First-principles data

Q: What does hybrid DFT (HSE06) give for substitutional sulfur on the oxygen site (S(O)) in beta-gallia (threefold-coordinated O site with two octahedral Ga neighbors, neutral charge state)?
A: The d(S–Ga) to the closest Ga atom is 2.18 angstrom, the k_stretch(S–Ga) for the nearest Ga is 11.2 eV/Å², the S–Ga distance (2nd to 3rd nearest Ga atoms) is 2.27 angstrom and the radial force constant kr between S and each of the 2nd to 3rd closest neighbouring Ga atoms is 7.5 eV/Å².

Q: What does DFT (r2SCAN) give for substitutional sulfur on the nitrogen site (S(N)) in hexagonal gallium(III) nitride (q = +1)?
A: The d(S–Ga) for the 3 closest Ga atoms is 2.25 angstrom, the stretching force constant between sulfur and each of its 3 nearest gallium atoms is 7.8 eV/Å², the 4th shortest S–Ga interatomic distance is 2.27 angstrom and the spring constant along the line from sulfur to the 4th closest gallium atom is 6.9 eV/Å².